[r²SCAN+rVV10] initially bare Ru(10-10), after adsorbing 4.4 N per nm², 0.92 nm² cell (remark: r2SCAN+rVV10's magnetism here may be an artefact): avg. Bader partial charge prior to modification, surface Ru binding 1 added N = -0.04 e, q_Ru from Bader analysis, averaged over surface Ru with 1 bonded added N, after modification = 0.27 e, ⟨d(Ru–Ru)⟩ of the intact back bonds before modification for surface Ru bonded to 1 of the added N atoms = 2.633 Å, mean bond distance from surface Ru carrying 1 added N to its back-bonded Ru neighbors, intact bonds, after modification = 2.658 Å
[r²SCAN+rVV10] initially bare monoclinic WO3(001), after adsorbing 3.7 HF per nm², 1.08 nm² cell: avg. Bader partial charge prior to modification, surface W binding 1 added F = 3.12 e, q_W from Bader analysis, averaged over surface W with 1 bonded added F, after modification = 3.24 e, initial mean bond distance to back-bonded O neighbours, intact bonds, for surface W that takes up 1 added F = 1.929 Å, average length of the unbroken W–O back bonds after surface modification, for surface W atoms with 1 added F attached = 1.903 Å
[r²SCAN+rVV10] initially clean Cu2O(111) with 7.3 adsorbed HCl molecules per nm², 1.24 nm² cell (remark: a rebuilt layer, which a real surface needn't reach): Bader charge before modification (mean), lifted surface O bonded to 3 added H = -1.08 e, Bader charge after modification (mean), lifted surface O bonded to 3 added H = -1.21 e
[r²SCAN+rVV10] initially bare α-Al2O3(1-102), after replacing 6.6 O per nm² by 2 Br each, 1.22 nm² cell (remark: a rebuilt layer, which a real surface needn't reach): avg. Bader partial charge prior to modification, surface Al binding 1 added Br = 2.59 e, q_Al from Bader analysis, averaged over surface Al with 1 bonded added Br, after modification = 2.54 e, initial mean bond distance to back-bonded O neighbours, intact bonds, for surface Al that takes up 1 added Br = 1.916 Å, average length of the unbroken Al–O back bonds after surface modification, for surface Al atoms with 1 added Br attached = 1.770 Å
[r²SCAN+rVV10] initially clean TiO2-terminated tetragonal SrTiO3(001) slab with 7.4 HCl per square nanometre adsorbed, 1.21 nm² cell (remark: a rebuilt layer, which a real surface needn't reach): avg. Bader partial charge prior to modification, surface O binding 1 added H = -1.25 e, q_O from Bader analysis, averaged over surface O with 1 bonded added H, after modification = -1.30 e, mean length of the intact back bonds to Sr, Ti before the modification (surface O bonded to 1 H of the added atoms) = 2.311 Å, mean length of the intact back bonds to Sr, Ti after the modification (surface O bonded to 1 H of the added atoms) = 2.513 Å
[r²SCAN+rVV10] clean Au(111) surface after uptake of 3.4 F atoms/nm², 0.87 nm² cell: avg. Bader partial charge prior to modification, surface Au binding 1 added F = -0.03 e, q_Au from Bader analysis, averaged over surface Au with 1 bonded added F, after modification = 0.16 e, ⟨d(Au–Au)⟩ of the intact back bonds before modification for surface Au bonded to 1 of the added F atoms = 2.907 Å, mean bond distance from surface Au carrying 1 added F to its back-bonded Au neighbors, intact bonds, after modification = 2.912 Å
[r²SCAN+rVV10] initially bare NiSi(010), in the setting Pnma, whose b is the shortest axis, after adsorbing 21.3 F per nm², 1.13 nm² cell (remark: a rebuilt layer, which a real surface needn't reach; the starting surface has a lower form): avg. Bader partial charge prior to modification, surface Ni binding 1 added F = -0.53 e, q_Ni from Bader analysis, averaged over surface Ni with 1 bonded added F, after modification = -0.09 e, initial mean bond distance to back-bonded Si neighbours, intact bonds, for surface Ni that takes up 1 added F = 2.219 Å, average length of the unbroken Ni–Si back bonds after surface modification, for surface Ni atoms with 1 added F attached = 2.247 Å
[r²SCAN+rVV10] initially bare Si0.5Ge0.5(100)-p(2×2) with buckled dimers after adsorption of 8.2 Br per nm², 1.23 nm² cell (remark: a rebuilt layer, which a real surface needn't reach; one random arrangement of the alloy): avg. Bader partial charge prior to modification, surface Si binding 1 added Br = 0.06 e, q_Si from Bader analysis, averaged over surface Si with 1 bonded added Br, after modification = 0.65 e
[r²SCAN+rVV10] hydroxylated (001)-oriented monoclinic ZrO2 with 7.5 bridging OH nm⁻², plus 7.5 adsorbed HCl nm⁻², 1.07 nm² cell (remark: a rebuilt layer, which a real surface needn't reach): Bader charge before modification (mean), lifted surface O bonded to 2 added H = -1.28 e, Bader charge after modification (mean), lifted surface O bonded to 2 added H = -1.21 e
[r²SCAN+rVV10] fluorinated anatase TiO2(101), with 5.2 terminal F and 5.2 bridging F per nm², after adsorbing 3.4 HF per nm², 1.16 nm² cell (remark: a rebuilt layer, which a real surface needn't reach): avg. Bader partial charge prior to modification, surface Ti binding 1 added F = 2.38 e, q_Ti from Bader analysis, averaged over surface Ti with 1 bonded added F, after modification = 2.41 e, initial average length of the back bonds to fluorine and oxygen left intact by the modification, for surface titanium that binds 1 of the introduced fluorine atoms = 1.944 Å, mean bond length of the unbroken Ti–F and Ti–O backbonds after surface modification (surface Ti bound to 1 of the added F atoms) = 1.921 Å
[r²SCAN+rVV10] (2×1) Ge(100) with H on every dimer atom, one each, after 0.8 nm⁻² of the H is displaced by F, 1.28 nm² cell: avg. Bader partial charge prior to modification, surface Ge binding 1 added F = 0.31 e, q_Ge from Bader analysis, averaged over surface Ge with 1 bonded added F, after modification = 0.66 e, ⟨d(Ge–Ge)⟩ of the intact back bonds before modification for surface Ge bonded to 1 of the added F atoms = 2.464 Å, mean bond distance from surface Ge carrying 1 added F to its back-bonded Ge neighbors, intact bonds, after modification = 2.468 Å
[r²SCAN+rVV10] GaN (0001) slab carrying 0.75 F per top Ga plus 1.0 adsorbed HF per nm², 1.05 nm² cell (remark: the polar slab has an unscreened field): avg. Bader partial charge prior to modification, surface Ga binding 1 added F = 1.79 e, q_Ga from Bader analysis, averaged over surface Ga with 1 bonded added F, after modification = 1.84 e, initial average length of the back bonds to fluorine and nitrogen left intact by the modification, for surface gallium that binds 1 of the introduced fluorine atoms = 1.943 Å, mean bond length of the unbroken Ga–F and Ga–N backbonds after surface modification (surface Ga bound to 1 of the added F atoms) = 1.977 Å
[r²SCAN+rVV10] clean Ta(110) surface after uptake of 19.6 Cl atoms/nm², 0.92 nm² cell (remark: a rebuilt layer, which a real surface needn't reach): avg. Bader partial charge prior to modification, surface Ta binding 1 added Cl = 0.05 e, q_Ta from Bader analysis, averaged over surface Ta with 1 bonded added Cl, after modification = 0.17 e, ⟨d(Ta–Ta)⟩ of the intact back bonds before modification for surface Ta bonded to 1 of the added Cl atoms = 2.835 Å, mean bond distance from surface Ta carrying 1 added Cl to its back-bonded Ta neighbors, intact bonds, after modification = 2.850 Å
[r²SCAN+rVV10] 0.9 HCl nm⁻² on initially bare 4H-SiC(11-20), 1.07 nm² cell: avg. Bader partial charge prior to modification, surface C binding 1 added H = -2.78 e, q_C from Bader analysis, averaged over surface C with 1 bonded added H, after modification = -2.20 e, initial mean bond distance to back-bonded Si neighbours, intact bonds, for surface C that takes up 1 added H = 1.799 Å, average length of the unbroken C–Si back bonds after surface modification, for surface C atoms with 1 added H attached = 1.868 Å
[r²SCAN+rVV10] clean Ag(111) surface after uptake of 3.5 Br atoms/nm², 0.86 nm² cell: avg. Bader partial charge prior to modification, surface Ag binding 1 added Br = -0.02 e, q_Ag from Bader analysis, averaged over surface Ag with 1 bonded added Br, after modification = 0.12 e, ⟨d(Ag–Ag)⟩ of the intact back bonds before modification for surface Ag bonded to 1 of the added Br atoms = 2.881 Å, mean bond distance from surface Ag carrying 1 added Br to its back-bonded Ag neighbors, intact bonds, after modification = 2.885 Å
[r²SCAN+rVV10] bare GaAs(110) following fluorine adsorption, 17.7 × 10¹⁴ cm⁻² F added, 1.35 nm² cell (remark: a rebuilt layer, which a real surface needn't reach): avg. Bader partial charge prior to modification, surface As binding 1 added F = -0.63 e, q_As from Bader analysis, averaged over surface As with 1 bonded added F, after modification = 0.83 e
[r²SCAN+rVV10] initially bare Rh(100), after adsorbing 13.9 I per nm², 1.15 nm² cell (remark: a rebuilt layer, which a real surface needn't reach; its electronic state is in doubt; r2SCAN+rVV10's magnetism here may be an artefact): Bader charge before modification (mean), lifted surface Rh bonded to 5 added I = -0.04 e, Bader charge after modification (mean), lifted surface Rh bonded to 5 added I = 0.22 e
[r²SCAN+rVV10] initially adsorbate-free monoclinic HfO2(-111) after uptake of 10.7 HBr per nm², 1.31 nm² cell (remark: a rebuilt layer, which a real surface needn't reach): avg. Bader partial charge prior to modification, surface O binding 2 added H = -1.25 e, q_O from Bader analysis, averaged over surface O with 2 bonded added H, after modification = -1.26 e
[r²SCAN+rVV10] I-covered Si(100) at 8.5 I atoms/nm², starting from the clean p(2×2) buckled-dimer surface, 1.18 nm² cell (remark: a rebuilt layer, which a real surface needn't reach): avg. Bader partial charge prior to modification, surface Si binding 1 added I = -0.01 e, q_Si from Bader analysis, averaged over surface Si with 1 bonded added I, after modification = 0.35 e, ⟨d(Si–Si)⟩ of the intact back bonds before modification for surface Si bonded to 1 of the added I atoms = 2.359 Å, mean bond distance from surface Si carrying 1 added I to its back-bonded Si neighbors, intact bonds, after modification = 2.378 Å
[r²SCAN+rVV10] initially bare Al(100), after adsorbing 9.4 Br per nm², 1.27 nm² cell (remark: a rebuilt layer, which a real surface needn't reach): avg. Bader partial charge prior to modification, surface Al binding 1 added Br = 0.00 e, q_Al from Bader analysis, averaged over surface Al with 1 bonded added Br, after modification = 0.25 e, ⟨d(Al–Al)⟩ of the intact back bonds before modification for surface Al bonded to 1 of the added Br atoms = 2.843 Å, mean bond distance from surface Al carrying 1 added Br to its back-bonded Al neighbors, intact bonds, after modification = 2.794 Å
[r²SCAN+rVV10] β-Si3N4(0001) (6.0 OH/nm², 6.0 NH/nm²) after uptake of 0.7 HF/nm², 1.50 nm² cell (remark: the starting surface has a lower form): avg. Bader partial charge prior to modification, surface O binding 1 added H = -1.46 e, q_O from Bader analysis, averaged over surface O with 1 bonded added H, after modification = -1.21 e
[r²SCAN+rVV10] bare InP(110) following nitrogen adsorption, 4.1 × 10¹⁴ cm⁻² N added, 1.47 nm² cell (remark: a rebuilt layer, which a real surface needn't reach): Bader charge before modification (mean), lifted surface In bonded to 1 added N = 0.87 e, Bader charge after modification (mean), lifted surface In bonded to 1 added N = 0.64 e
[r²SCAN+rVV10] initially bare cubic TaN(100), after adsorbing 7.8 H per nm², 0.77 nm² cell (remark: a rebuilt layer, which a real surface needn't reach; r2SCAN+rVV10's magnetism here may be an artefact; the starting surface has a lower form): Bader charge before modification (mean), lifted surface N bonded to 2 added H = -1.78 e, Bader charge after modification (mean), lifted surface N bonded to 2 added H = -1.35 e, mean intact N–Ta back-bond length prior to modification for a raised surface N atom that binds 2 added H = 2.277 Å, average post-modification N–Ta bond distance over the unbroken backbonds of lifted surface N coordinated to 2 added H = 2.171 Å
[r²SCAN+rVV10] (010)-oriented α-MoO3 with 10.8 HBr/nm² adsorbed on a previously adsorbate-free surface, 1.29 nm² cell (remark: a rebuilt layer, which a real surface needn't reach; the slab may be too thin): Bader charge before modification (mean), lifted surface Mo bonded to 3 added Br = 2.80 e, Bader charge after modification (mean), lifted surface Mo bonded to 3 added Br = 2.35 e, mean intact Mo–O back-bond length prior to modification for a raised surface Mo atom that binds 3 added Br = 2.180 Å, average post-modification Mo–O bond distance over the unbroken backbonds of lifted surface Mo coordinated to 3 added Br = 1.708 Å